We ran AM05 on Zr₂Pd₄HgAu [Cmmm] (remark: doubtful: it includes the strain energy of another functional's geometry) and found that its formation enthalpy is -0.67 eV atom⁻¹.